Crystal; Space group; Theory; Remark; Result
BiSbS3; R3m; r2SCAN+rVV10; -; average volume per atom 25 A^3/atom
Zr2Fe3Os; P6_3/mmc; r2SCAN+rVV10; the magnetic order is undecided; net magnetic moment μ 1.0 μ_B/atom
TaNb2Se5; Cmcm; r2SCAN+rVV10; -; formation energy -1.0 eV/atom
GaZrO4; P-1; r²SCAN; -; formation energy -2.6 eV/atom